ZrO2(-111) (monoclinic, hydroxylated, bridging OH at 4.5 nm⁻²), surface Zr atom (bonded to 6 O, and to Cl of the adsorbate; 1.5 Å below the adsorbate-free surface's top heavy atom; one of 2 alike) beside intact adsorbed TiCl4, 0.75 nm⁻² coverage by r²SCAN ΔSCF on r²SCAN+rVV10 geometries (remark: its lab check passed, but had no case like this; a bond of the surface opens; less sure for a transition metal in a compound) -> core-level Zr 3d5/2 binding-energy shift (relative to the substrate's own line) 0.15 eV, initial-state part of the Zr 3d5/2 shift (relative to the substrate's own line) 0.12 eV, final-state (screening) part of the Zr 3d5/2 shift (relative to the substrate's own line) 0.03 eV
reaction RhCp(CO)2* → Rh(cyclo[CCHCHCHCH])(CO)2* + H* on Rh(100) by harmonic transition-state theory on rev-vdW-DF2 (remark: this method missed its lab check on barriers) -> log10 of the reaction probability per collision from the gas (300 °C) 0.0
Ge(OH)3-GeH3 as a germanium cluster model, Ge-Ge bond oxidized by H2O2(aq) with NH3(aq), 3 additional explicit water molecules, 1 M preassociated etchant, stepwise oxidation by LC-ωPBE-D3(BJ)/SMD//B3LYP-D4 (remark: this method missed its lab check) -> Gibbs energy of the reactant complex relative to the separated reactants (25 °C) 25.1 kJ/mol, Gibbs energy of the first transition state relative to the separated reactants (Ge-O forms and H transfer, 25 °C) 45.2 kJ/mol, Gibbs energy of the intermediate relative to the separated reactants (adduct, 25 °C) 42.9 kJ/mol, Gibbs energy of the second transition state relative to the separated reactants (Ge-O forms, Ge-Ge breaks, O-O breaks and 2 H transfers, 25 °C) 131.3 kJ/mol, Gibbs energy of the product complex relative to the separated reactants (25 °C) -339.6 kJ/mol
a free-standing (100) film of 6 cation layers cut from polar orthorhombic (Pca21) Hf0.5Zr0.5O2, polar axis c, Hf and Zr in alternate planes, 1×2 cell, bare, doped with 1 La for Hf and 1 F for O per 51 Å² cell, dopants in the middle layers by PBEsol on r²SCAN+rVV10 geometries (remark: not checked against measurements) -> solution energy (taking up hexagonal La2O3 and HF and giving off monoclinic HfO2 and H2O) -0.246 eV per La
fluorinated In2O3(111) surface of the bixbyite phase at a F coverage of 3.4 nm⁻², reaction In(dmae)2* + F* → In vacancy + InF(dmae)2(g) (dmae = 2-dimethylaminoethoxide) at a top In atom (originally bonded to 3 O and 3 F), periodic surface cell, 1.78 nm² in area by rev-vdW-DF2//r²SCAN+rVV10 (remark: not checked against measurements; a state may be metastable; crowded by its periodic images) -> desorption energy of the etch product 5.02 eV
low-cristobalite SiO2(101) (single-silanol coverage: 4.9 nm⁻²), band of the bend of OH bonded to Si (2 modes per cell) at the reacting site after the step Hf-O-H* + GaMe3 → Hf-O-GaMe2* + CH4 (earlier: HfCl4 binds at O-H and loses Cl as HCl, then H2O replaces the grafted group's Cl with OH, releasing HCl (three times)), computational cell 1.6 nm² in area by r²SCAN+rVV10 (remark: not checked against measurements; the product may have lower forms) -> infrared intensity (per cell, field normal to the surface) 200 km/mol
HfO2(-111) (monoclinic, fluorinated, F coverage 18.3 nm⁻²), N atom (bonded to 3 C, and to Hf of the surface) of intact adsorbed NMe3, 0.76 nm⁻² coverage by HSE06 ΔSCF on r²SCAN+rVV10 geometries (remark: its lab check passed, but had no case like this; the surface is metastable, as it has a lower form; a bond of the surface opens) -> core-level N 1s binding energy (from the vacuum level of the adsorbate-free surface, calibrated to one measured line) 406.80 eV
orthorhombic silicon carbodiimide nitride (Si2CN4) in Aea2, Ti(C) center by G0W0 from r²SCAN + r²SCAN relaxation energies (remark: less sure for a partly filled d or f shell; the host's gap may be too narrow; not converged with the cell's size; not checked against measurements) -> transition level above valence band (+1/0) 2.20 eV